We ran r²SCAN with HSE06 band edges on the interface between TiSb and 3C-SiC(001) (remark: this method failed its lab check) and found that its electron barrier is 0.40 eV and its hole barrier is 1.83 eV.
We ran r²SCAN+rVV10 with HSE06 band edges on TiSb2(101)/hexagonal BN(0001) (remark: this method failed a lab check: a barrier's change between two metals on one substrate) and found that its electron barrier is 2.88 eV and its hole barrier is 2.64 eV.
We ran r²SCAN+rVV10 with HSE06 band edges on SiTe2(01-11)/Cu2CdSnS4(001) (remark: this method failed a lab check: a barrier's change between two metals on one substrate) and found that its electron barrier is 0.38 eV and its hole barrier is 0.69 eV.
We ran r²SCAN on Bi in place of Si at the interface of MoSi2(001) on Si(110) (1.59×10¹⁴ per cm²) (remark: an idealized interface; this method failed its lab check) and found that its electron barrier is 0.31 eV and its hole barrier is 0.47 eV.
We ran r²SCAN with HSE06 band edges on the interface between NbN and SiGe(110) (remark: this method failed its lab check) and found that its electron barrier is 0.75 eV and its hole barrier is 0.28 eV.
When Immm V3B4(001) on R-3 CaPdF6(01-12) is calculated with r²SCAN+rVV10 with HSE06 band edges (remark: this method failed a lab check: a barrier's change between two metals on one substrate), the electron barrier is 0.87 eV and the hole barrier is 3.56 eV.
We ran r²SCAN with HSE06 band edges on the interface between W and AlGaAs2(110) (remark: this method failed a lab check: a barrier's change between two contacts on one III–V crystal; this method failed a lab check: a barrier's change between two nitrides or other such compounds on Si or Ge) and found that its electron barrier is 0.69 eV and its hole barrier is 1.04 eV.
We ran r²SCAN+rVV10 with HSE06 band edges on Al3Sc(111) on KCl(001) (rock salt structure) and found that its electron barrier is 2.64 eV.